Simulation summary

PBEsol run on Li3Sc2V2C (space group R-3m) finished: mean atomic volume = 17.3 Å³ per atom
r2SCAN+rVV10 run on NaC7 (space group P2/m) finished: mean atomic volume = 10.5 Å³ per atom
PBE run on Hf3GeO8 (space group P1) finished: mean atomic volume = 11.5 Å³ per atom
r2SCAN run on ZnRh2Ti (space group Fm-3m) finished: mean atomic volume = 13.8 Å³ per atom
r2SCAN run on CuCs3F5 (space group C2/c) finished: mean atomic volume = 22.6 Å³ per atom
r2SCAN run on KBH3 (space group R-3m) finished: mean atomic volume = 12.4 Å³ per atom
r2SCAN run on RhMn2Sb3 (space group P6322) finished: mean atomic volume = 20.5 Å³ per atom
PBE run on Ni6SiAs2 (space group P-62m) finished: mean atomic volume = 12.2 Å³ per atom